DFT results

With DFT (r2SCAN), we obtain for the tetragonal PdNiP(100) surface in P4/nmm, #129 (7.1 Å film) a γ_surf of 1.01 J/m2.

With r2SCAN+SOC, we obtain for the (110) surface of Tl4InBr5 in I4/m (7.3 Å film) (remark: doubtful: it includes the strain energy of another functional's geometry) a γ_surf of 0.12 J/m2.